1. Gd7LuMo12O48 (Cm): r2SCAN meta-GGA volume 17.2 Å³/atom
2. orthorhombic La2BiCuS5 (Pnma): r2SCAN meta-GGA density 5.73 g/cm³, energy above competing phases -8 meV/atom, cohesive energy 4.79 eV/atom
3. monoclinic Rh2InTe(210) (P21/c): r2SCAN meta-GGA surface energy 0.95 J/m2
4. cubic In7GaSb8(110) (F-43m): HSE06, as a correction to r2SCAN+rVV10 ionisation energy by HSE06 4.79 eV, electron affinity by HSE06 at the most stable face 4.32 eV
5. rhombohedral MnGa(11-20) (R-3m): r2SCAN meta-GGA (remark: on (11−20), next to Mn) barrier to splitting adsorbed NH3 in r2SCAN 1.19 eV, barrier to splitting gaseous NH3 in r2SCAN 0.25 eV, transition-state energy for splitting NH3 in r2SCAN 0.246 eV
6. rock-salt SnTe (Fm-3m): r2SCAN with spin-orbit coupling inversion energy by r2SCAN (negative if inverted) -0.14 eV
7. monoclinic Au2CdIn (Pm): r2SCAN meta-GGA shear modulus 15 GPa, Young's modulus 42 GPa
8. trigonal Na2LiCl3 (P-3m1): HSE06 hybrid DFT computed least direct gap 6.81 eV
9. cubic Nb3Mo13 (Pm-3m): r2SCAN meta-GGA shear modulus 115 GPa, Young's modulus 300 GPa
10. rhombohedral Ba4Nb2WO12 (R-3m): a search for surface states (r2SCAN) computed part of the gap that surface states fill 0.06 eV, computed reach of filled surface states into the gap 0.06 eV, computed reach of empty surface states into the gap 0.00 eV
11. trigonal Ba5Cr5O14(01-11) (P-3m1): r2SCAN meta-GGA surface energy 0.87 J/m2
12. monoclinic Rb18La5TiSb12O36 (C2/m): HSE06 hybrid DFT formation energy -1.94 eV/atom